DFT results

At the r2SCAN meta-GGA level, Ga3ZnSc2 [Fmmm] shows an electrons per atom (filled shells, Ga 4p) of 2.6 and a band centre from the Fermi level (filled shells, Ga 4p) of -3.25 eV.

At the r2SCAN meta-GGA level, Sc2Pt3Cu3 [Pmmm] shows an electrons per atom (filled shells, Sc 3d) of 1.9, a band centre from the Fermi level (filled shells, Sc 3d) of -3.68 eV, an electrons per atom (filled shells, Pt 5d) of 9.0, a band centre from the Fermi level (filled shells, Pt 5d) of -4.07 eV, an electrons per atom (filled shells, Cu 3d) of 9.7 and a band centre from the Fermi level (filled shells, Cu 3d) of -3.38 eV.

According to r2SCAN meta-GGA, Tc3Np2Ge4 [P21/c] has an electrons per atom (filled shells, Np 6d) of 2.6, a band centre from the Fermi level (filled shells, Np 6d) of -3.25 eV, an electrons per atom (filled shells, Np 5f) of 4.1, a band centre from the Fermi level (filled shells, Np 5f) of -0.95 eV, an electrons per atom (filled shells, Tc 4d) of 6.2 and a band centre from the Fermi level (filled shells, Tc 4d) of -2.33 eV.

According to r2SCAN meta-GGA, ScCoSi3 [I4mm] has an electrons per atom (filled shells, Sc 3d) of 1.9, a band centre from the Fermi level (filled shells, Sc 3d) of -2.87 eV, an electrons per atom (filled shells, Co 3d) of 8.1, a band centre from the Fermi level (filled shells, Co 3d) of -2.67 eV, an electrons per atom (filled shells, Si 3p) of 2.9 and a band centre from the Fermi level (filled shells, Si 3p) of -4.69 eV.